First-principles data

Task: estimate the MACE-MPA-0 (machine-learned potential) result for ZrV2Si6 [C222].
Answer: elastic Debye temperature 679.0 K

Task: estimate the PET-OMAD-S (machine-learned potential) result for Pt8Si3Ge [P4/mmm].
Answer: elastic Debye temperature 251.5 K

Q: What does DFT (r2SCAN) give for ScInAlBP4 [Cm]?
A: The elastic Debye temperature is 432.2 K.

Q: What does MACE-MPA-0 (machine-learned potential) give for IrRhO4 [Cmmm]?
A: The elastic Debye temperature is 429.2 K.

Task: estimate the PET-OMAD-S (machine-learned potential) result for SrZn2Cu3 [P6/mmm].
Answer: elastic Debye temperature 289.4 K

Task: estimate the DFT-PBEsol result for diindium pentatelluride (In2Te5) [I4/m].
Answer: elastic Debye temperature 160.1 K

Task: estimate the DFT-PBE result for Na2BrCl [P4/mmm].
Answer: elastic Debye temperature 245.0 K

Task: estimate the MACE-MPA-0 (machine-learned potential) result for CsRbKCrF6 [F-43m].
Answer: elastic Debye temperature 225.9 K

Q: What does PET-MAD-S 1.6 (machine-learned potential) give for Ti4Ru2C3N3 [Pm]?
A: The elastic Debye temperature is 668.5 K.

Task: estimate the PET-MAD-S 1.6 (machine-learned potential) result for GaAuS3 [Cc].
Answer: elastic Debye temperature 224.1 K

Task: estimate the MACE-MPA-0 (machine-learned potential) result for PbSbAsO6 [P312].
Answer: elastic Debye temperature 370.3 K

Task: estimate the PBEsol+U result for BaSrZrTiO6 [F-43m].
Answer: elastic Debye temperature 587.1 K

Task: estimate the PET-OMat-S (machine-learned potential) result for Cd4S3Te [Pmm2].
Answer: elastic Debye temperature 198.8 K

Q: What does DFT-PBEsol give for YSc2InN4 [I-4m2]?
A: The elastic Debye temperature is 660.1 K.

Task: estimate the PET-MAD-S 1.6+D3(BJ) (machine-learned potential) result for Rb4PdPtC4 [C2/m].
Answer: elastic Debye temperature 218.9 K

Q: What does DFT-PBEsol give for TaNbRu2 [P4/mmm]?
A: The elastic Debye temperature is 353.0 K.

Q: What does PET-OMat-S (machine-learned potential) give for Ba2FeNiF8 [Cm]?
A: The elastic Debye temperature is 288.6 K.

Q: What does MACE-MPA-0 (machine-learned potential) give for NaCu4SO3 [P3m1]?
A: The elastic Debye temperature is 262.6 K.

Q: What does MACE-MPA-0 (machine-learned potential) give for Li2BaCaH6 [Fm-3m]?
A: The elastic Debye temperature is 600.8 K.

Task: estimate the DFT-PBEsol result for SnSi3CGe3 [Cm] (remark: doubtful).
Answer: elastic Debye temperature 435.8 K

Q: What does PET-OMat-S+D3(BJ) (machine-learned potential) give for In3Al2P4Sb [Cm]?
A: The elastic Debye temperature is 306.0 K.

Task: estimate the SevenNet-0+D3(BJ) (machine-learned potential) result for Sn2SiGeO8 [Pmmm].
Answer: elastic Debye temperature 623.0 K

Q: What does DFT-PBEsol give for In2GaAlSb2As2 [Pmm2] (remark: doubtful)?
A: The elastic Debye temperature is 246.2 K.

Q: What does PET-OMat-S (machine-learned potential) give for YTh3P8 [Pm]?
A: The elastic Debye temperature is 344.6 K.